DFT results

Y2BiO2 (space group #139) by r²SCAN, for the best-conducting or the mean polarisation => Epl of the lowest plasmon mode (best-conducting or average polarization) 2.31 eV
beta-niobium subcarbide by r²SCAN, for the best-conducting or the mean polarisation (remark: above a zero of ε1 at 1.21 eV that is too damped to count) => Epl of the lowest plasmon mode (best-conducting or average polarization) 21.80 eV
Li15Cu8Si8 (space group #216) by r²SCAN, for the best-conducting or the mean polarisation => Epl of the lowest plasmon mode (best-conducting or average polarization) 2.58 eV
BaMgSnBi (space group #139) by r²SCAN+rVV10, for the best-conducting or the mean polarisation (remark: above a zero of ε1 at 1.66 eV that is too damped to count) => Epl of the lowest plasmon mode (best-conducting or average polarization) 10.99 eV
MgAuGa4 (space group #140) by r²SCAN, for the best-conducting or the mean polarisation => Epl of the lowest plasmon mode (best-conducting or average polarization) 13.92 eV
SrZnSb2 (space group #139) by r²SCAN+rVV10, for the best-conducting or the mean polarisation => Epl of the lowest plasmon mode (best-conducting or average polarization) 13.70 eV
ThSbTe (space group #129) by r²SCAN, for the best-conducting or the mean polarisation => Epl of the lowest plasmon mode (best-conducting or average polarization) 15.94 eV
K4HgC16 (space group #164), wavelength: 633, thickness: 10 by PBEsol, for the best-conducting or the mean polarisation => Epl of the lowest plasmon mode (best-conducting or average polarization) 2.37 eV